DFT results

r2SCAN+U gives Be6Al2O9 [Cm] a cell volume per atom of 8 Å³ per atom.
DFT-PBE gives Cs2MgGeSe4 [C2] a magnetization M of 0.0 μB per atom.